Simulation summary

Calculations on a neutral Ga atom on Ge's site in 2×2 adatom structure of clean Ge(111) (periodic surface cell, 1.66 nm²) with r²SCAN+rVV10 yield a mean length of the Ga atom's bonds to the host (in an adatom's place) of 2.63 Å, a mean length of the Ga atom's bonds to the host (in the top atomic layer (a site that bears an adatom)) of 2.56 Å, a ⟨d(Ga–host)⟩, top layer, threefold site of 2.39 Å, an average Ga–host bond length for Ga in the second atomic layer of 2.46 Å, an average Ga–host bond length for Ga in the third atomic layer of 2.41 Å and an average Ga–host bond length for Ga in the sixth atomic layer of 2.43 Å.